Computed values

We ran RPBE on Co diffusion along the coincidence interface of Ru(0001) with Si-terminated 3C-SiC(111) (commensurate 4:3 interface supercell, rotated 30°, SiC strained 1.4%/1.4%) (remark: the same calculation in r2SCAN missed its lab check; an idealized interface) and found that its energy of the substitutional Co above the most stable state of Co there is 0.00 eV, its energy of the pair of substitutional Co and a vacancy on Ru sites above the most stable state of Co there is 1.75 eV and its energy of the Co interstitial or interstitialcy above the most stable state of Co there is 1.83 eV.

When Co diffusion along the coincident-site Cu(111)/Al2O3(0001) heterointerface (Al-terminated α-Al2O3) (commensurate 13:4 interface supercell, rotated 13.9°, Al2O3 strained -4.2%/-4.2%) is calculated with DFT (r2SCAN) (remark: this method missed its lab check; an idealized interface; the cell's two interfaces act on each other across the thin layer), the energy of the substitutional Co above the most stable state of Co there is 0.00 eV and the energy of the Co interstitial or interstitialcy above the most stable state of Co there is 0.57 eV.